First-principles data

Mo2 O7 Zn1 in P1, No. 1 was studied in DFT-r2SCAN, where its G equals 31 GPa and its elastic modulus equals 79 GPa. Within r²SCAN+rVV10, Cs1 In1 Po2 in I4/mcm, No. 140 is found to have a G of 10.3 GPa and an elastic modulus of 25.8 GPa. Within DFT-r2SCAN, MoMnP in Pnma is found to have a G of 107 GPa and an elastic modulus of 273 GPa. Ga1 Si1 Th1 in P-6m2, No. 187 was studied in DFT-r2SCAN, where its G equals 32 GPa and its elastic modulus equals 86 GPa. Cu1 Ga3 P2 S2 in P-4m2, No. 115 was studied in r²SCAN+rVV10, where its G equals 46 GPa and its elastic modulus equals 119 GPa. distorted trirutile CrTa2O6 was studied in r²SCAN+U, where its G equals 83 GPa and its elastic modulus equals 213 GPa. Within DFT-r2SCAN, TaFe3Ru4 in P-6m2 is found to have a G of 83 GPa and an elastic modulus of 221 GPa. Within DFT-r2SCAN, B1 Be1 Ta1 in P42mc, No. 105 is found to have a G of 239 GPa and an elastic modulus of 546 GPa. Ba1 Cu2 S2 in P-3m1, No. 164 was studied in r²SCAN+rVV10, where its G equals 25 GPa and its elastic modulus equals 68 GPa. Within DFT-PBEsol, Ti1 V1 in Pm-3m, No. 221 is found to have a G of 35 GPa and an elastic modulus of 95 GPa. Within DFT-r2SCAN, As1 Fe1 Mn2 in Pmmm, No. 47 is found to have a G of 59 GPa and an elastic modulus of 147 GPa. Ag1 Co1 F5 in C2/c, No. 15 was studied in r²SCAN+U, where its G equals 20 GPa and its elastic modulus equals 51 GPa. Within DFT-r2SCAN, In1 Ni2 Ti2 in P4/mbm, No. 127 is found to have a G of 73 GPa and an elastic modulus of 188 GPa. Within DFT-r2SCAN, C8 Mn1 Ta7 in Fm-3m, No. 225 is found to have a G of 195 GPa and an elastic modulus of 481 GPa. As1 Cl1 Te1 in R3m, No. 160 was studied in r²SCAN+rVV10, where its G equals 17 GPa and its elastic modulus equals 43 GPa. Er1 O9 Ru3 in R-3m, No. 166 was studied in DFT-r2SCAN, where its G equals 48 GPa and its elastic modulus equals 128 GPa. Cs1 Te3 Ti3 in P63/m, No. 176 was studied in DFT-r2SCAN, where its G equals 11 GPa and its elastic modulus equals 28 GPa. Ba1 N1 O2 Ta1 in Pmc21, No. 26 was studied in r²SCAN+rVV10, where its G equals 95 GPa and its elastic modulus equals 232 GPa. Within DFT-r2SCAN, Cu4 Se4 V1 in P-43m, No. 215 is found to have a G of 30 GPa and an elastic modulus of 80 GPa. Within r²SCAN+D4, Cd2 I2 Se1 in Cmc21, No. 36 is found to have a G of 7 GPa and an elastic modulus of 19 GPa. Within r²SCAN+U, GaV3O8 in Cm is found to have a G of 62 GPa and an elastic modulus of 164 GPa. Within DFT-r2SCAN, C14 TaMn2 is found to have a G of 115 GPa and an elastic modulus of 262 GPa. Ag1 As1 Au1 In3 Te4 in C2, No. 5 was studied in r²SCAN+rVV10, where its G equals 12 GPa and its elastic modulus equals 32 GPa. Within DFT-r2SCAN, B1 O3 Y1 in Pnma, No. 62 is found to have a G of 55 GPa and an elastic modulus of 145 GPa.